At the r²SCAN level, wurtzite zinc selenide [No. 186] shows an energy relative to the zinc blende structure of 4.17 meV/atom.
According to GFN1-xTB (tight binding), 15R-silicon carbide has an energy relative to the zinc blende structure of 17.05 meV/atom.
At the PBEsol level, NaCl-type zinc sulfide shows an energy relative to the zinc blende structure of 271.4 meV/atom.
According to SevenNet-l3i5 (machine-learned potential), rock-salt boron phosphide has an energy relative to the zinc blende structure of 1192 meV/atom.
At the GFN1-xTB (tight binding) level, w-BN [P63mc] shows an energy relative to the zinc blende structure of 23.74 meV/atom.